Computed values

According to PBEsol, Ti4Ru3Ag in Pmmm (remark: without LO-TO splitting) has a highest Γ-point phonon frequency of 311 cm-1.